WC-type ZrSe (P-6m2) by DFT (PBEsol) => modulus of rigidity (G) 79 GPa, Young's modulus of elasticity 198 GPa
MAB phase Mn2AlB2 (Cmmm) by r2SCAN meta-GGA => net magnetic moment μ 0.0 μB per atom
Bi2MgO4 (C2/m, no. 12) by r2SCAN meta-GGA => optical dielectric constant calculated with r2SCAN 4.85
AuTe4Y5 (P-1, no. 2) by r2SCAN meta-GGA => ρ 6.56 g/cm3, ΔE vs. competing phases 3 meV atom⁻¹, cohesive energy 4.78 eV atom⁻¹, D(E_F) 0.34 per eV per atom
rhombohedral La2MnNiO6, (10-11) facet by r2SCAN meta-GGA => surface energy 1.6 J m⁻²
ordered Cd0.2Zn0.8Se0.8S0.2 (Imm2, no. 44) by HSE06 hybrid DFT => calculated energy band gap 2.4 eV
Mg2O5Te (C2/c, no. 15), (10-1) facet by r2SCAN meta-GGA => surface energy 1.2 J m⁻²
zircon-type LuVO4 (I41/amd) by HSE06 (on a learned potential's structures, which DFT didn't relax again where its forces were small, with any size correction from that potential's own relaxations, and in HSE06's lattice) => copper interstitial migration energy along the most favorable pathway (HSE06) 0.055 eV
ScZr4N (C2/c) by r2SCAN meta-GGA => modulus of rigidity (G) 54 GPa, Young's modulus of elasticity 138 GPa
Si3Y4 (I-43d, no. 220), B interstitial defect by r2SCAN meta-GGA => E_b of one added B atom -1.05 eV, ΔV_rel(B_i) 6.2 Å³, change in the cell's net magnetic moment due to a single boron interstitial 0.51 μ_B
Al2CaH8 (P21/c, no. 14) by HSE06 hybrid DFT => calculated minimum direct band gap 4.16 eV, ρ 1.57 g/cm3, ΔE vs. competing phases 29 meV atom⁻¹
Zn2SnGeP4 (I-4) by HSE06 hybrid DFT => valence-band N_v*K* at the HSE06 level 2.2, hole mass m_h along the lowest-mass direction with the HSE06 hybrid functional 0.49 mₑ, HSE06-calculated hole mass m_h along the highest-mass direction 0.51 mₑ, minimum same-k energy spacing between the topmost valence band and the next near the valence band maximum in HSE06 0.00 eV, assured p-type complexity factor at the HSE06 level 2.2, assured HSE06 hole DOS effective mass 0.87 mₑ
CdTe3Zn2 (Cc, no. 9) by r2SCAN+rVV10 => atomic volume 30 Å^3/atom
FeCo5Al4 (R-3m) by r2SCAN meta-GGA => largest atomic magnetic moment 3.01 μ_B, volume magnetization μ_0M 0.00 T, Fermi-level spin polarization magnitude 0.00 %, E(lowest non-FM order) − E(FM) -4 meV per magnetic atom
AlTe (P63/mmc, no. 194) by r2SCAN+rVV10 => modulus of rigidity (G) 16 GPa, Young's modulus of elasticity 39 GPa
Ti3Sn (Pm-3m) by r2SCAN+rVV10 => atomic volume 18 Å^3/atom
GaS3Sc4 (I4/mmm, no. 139), (100) facet by r2SCAN meta-GGA => WF 3.5 eV
Ag2GeTe4Zn (I-4, no. 82), neutral Ag vacancy, Ag-rich by r2SCAN+rVV10 => E_form 0.2 eV
Ca2O7Ta2 (Fd-3m, no. 227) by r2SCAN+rVV10 => bulk modulus B 166 GPa
Ba5Ag6 (Cmmm) by r2SCAN meta-GGA => modulus of rigidity (G) 12 GPa, Young's modulus of elasticity 30 GPa
Ta6W (R-3, no. 148), (11-20) facet by r2SCAN+rVV10 => WF 4.3 eV
Ba3C3CoN3 (P63/m, no. 176) by r2SCAN meta-GGA => ρ 4.43 g/cm3, ΔE vs. competing phases -133 meV atom⁻¹, cohesive energy 5.53 eV atom⁻¹
VSiAs (P4/nmm) by r2SCAN meta-GGA => atomic volume 14 Å^3/atom
C15 CaIr2, (111) facet by r2SCAN meta-GGA (remark: on (111), next to Ir) => activation barrier E_a for N2(ads) dissociation calculated with the r2SCAN functional 2.03 eV, dissociative adsorption barrier of gas-phase N2 (r2SCAN) 0.56 eV, transition-state energy E_TS for dissociative adsorption of N2 (r²SCAN) 0.563 eV